TaNb (Cmmm) by WC → density of states within about 0.2 eV of the Fermi energy 1.387 states/eV per atom, average Fermi velocity 5.438 10⁵ m/s
RuCoSi4 (R-3m) by DFT-PBEsol → density of states within about 0.2 eV of the Fermi energy 0.343 states/eV per atom